[r2SCAN on r2SCAN+rVV10 geometries] free-standing Hf0.5Zr0.5O2 slab (parent phase: polar orthorhombic Pca21, orientation: (001), cation layers: 6), polar axis c, Hf and Zr in alternate planes, with 2 × (F⁻ added on the positive face and O replaced by F on the negative face) per 26 Å² cell, faces named by its polarization as cut (remark: not checked against measurements): parent bulk phase energy with the monoclinic (P21/c) bulk set to zero = 55.3 meV per cation
[r2SCAN] low-density amorphous InGaZnO4 (5.24 g/cm³), H atom (of a hydroxyl; nearest O at 1.002 and 1.64 Å; its O has Ga at 2.02 Å (which has 5 O), In at 2.18 Å (5 O)) at interstitial H (charge -1; as a hydroxyl; nearest metals Ga at 2.5 Å, In at 2.6 Å, In at 2.9 Å, Ga at 2.9 Å and In at 3.0 Å) (remark: such values missed their lab check, which had only other elements; a learned potential made the glass; metals trap two of the electrons, and in HSE06 such forms are almost never as stable as charge +1; includes a lasting rearrangement of the glass): ²H C_Q = 0.190 MHz, quadrupolar asymmetry parameter ηQ = 0.06